Simulation summary

At the r2SCAN level, Al4 As4 Te1 Zn1 in I-4, No. 82 shows a formation energy of -0.55 eV/atom.
At the PBEsol level, ThCr2Si2-type LaIr2Si2(103) shows a work function of 3.94 eV.
At the r2SCAN level, the (10-11) surface of barium strontium ruthenium oxide (Ba3SrRu2O9) in P63/mmc, No. 194 shows a surface energy of 0.87 J/m2.
According to r2SCAN, Ta4VSi3 in I4/mcm has a net magnetic moment of 0.00 μB/atom.
According to r2SCAN+rVV10, Sc2Mg2Ru intermetallic in I4/mmm, No. 139 has a volume of 20.4 Å³/atom.
According to HSE06, beryllium sulfide (BeS) in Pnma, No. 62 has a computed least direct gap of 4.94 eV.
At the r2SCAN level, Be4HfN4 in R3m shows a bulk modulus of 210 GPa.
According to r2SCAN, Ca1 Na1 Nb1 O6 Zr1 in P21, No. 4 has a formation energy of -3.18 eV/atom.
According to HSE06+D3, SrAgCuSiTe4 in I-4 has a net magnetic moment of 0.00 μB/atom.
At the r2SCAN level, a neutral O vacancy in LiNbO3-type ZnGeO3 in R3c shows a change of the net moment by a vacancy of 0.00 μB.
At the r2SCAN+rVV10 level, Tl3ScIn2Se6 in C2/m shows a computed band gap of 0.13 eV.
According to r2SCAN+rVV10, Ga2S3 in P-3m1 (no spin) has a computed band gap of 2.00 eV. Experiment gives Ga2S3 (Cc) a band gap of 3.2 eV.